| Formula | Space group | Case | Method | Remark | Result |
|---|---|---|---|---|---|
| rhombohedral PtTe | R3m, rhombohedral | - | DFT-r2SCAN | - | density 11.86 g/cm³; mean distance to the nearest neighbour 2.629 Å; lattice constant a 11.08 Å; lattice constant c 3.825 Å; mean distance from the Pt site to its 7 nearest neighbours 2.762 Å |
| monoclinic BiLaK₂Te₄ | P2/m, monoclinic | - | WC | - | energy of formation -1.0 eV per atom |
| cubic Cd₃BeS₄ | P-43m, cubic | - | DFT-r2SCAN | - | density 4.438 g/cm³; mean distance to the nearest neighbour 2.300 Å; lattice constant a 5.620 Å; mean distance from Cd to its 4 nearest neighbours 2.540 Å; mean distance from Be to its 4 nearest neighbours 2.155 Å |
| cubic PbSn₇Ir₄ | P-43m, cubic | - | DFT-PBEsol | - | volume 22 Å³ per atom |
| Au2AgSn | I-4m2 | - | TM | - | density of states within about 0.2 eV of the Fermi level 0.269 states/eV per atom; mean Fermi velocity 9.543 10⁵ m/s |
| tetragonal Ga₃PtSr | I4mm, tetragonal | - | DFT-PBEsol | - | volume 20 Å³ per atom |
| tetragonal Cu₃RhPt₂ | P4/mmm, tetragonal | - | DFT-PBEsol | - | transverse speed of sound in a polycrystal 2.170 km/s; elastic Debye temperature 308.9 K |
| orthorhombic MoNbHf | Imma, orthorhombic | - | WC | - | density of states within about 0.2 eV of the Fermi level 1.020 states/eV per atom |
| cubic AlCu | Pm-3m, cubic | +0.8% equibiaxial strain in (001) | PET-OMat-S (machine-learned potential) | - | energy relative to the unstrained cell -0.073 meV/atom; mean in-plane stress, positive in tension -0.126 GPa |
| monoclinic HfSe₂I₂ | C2/m, monoclinic | - | DFT (LDA) | doubtful: it includes the strain energy of another functional's geometry | energy of formation -1.1 eV per atom |
| MoPt2-type Pt₂W | - | - | HSE12 | - | lowest optical phonon at the zone centre (negative if imaginary) 116.1 cm⁻¹ |
| LaAlWO6 | P312 | - | DFT-HSE06 | - | calculated band gap 4.6 eV |
| tetragonal Mo₂W₄HfTa | P-4m2, tetragonal | - | DFT-r2SCAN | - | volume 16 Å³ per atom |
| CuAu-ordered GaAlAs2 | P-4m2 | at 3 GPa | HSE06@PBE | - | calculated band gap 1.9 eV |
| Al2LaPtGa | I4mm | - | AM05 | doubtful: it includes the strain energy of another functional's geometry | energy of formation -0.9 eV per atom |
| monoclinic CsO₂Cl | C2/c, monoclinic | - | DFT-HSE06 | - | volume 29 Å³ per atom |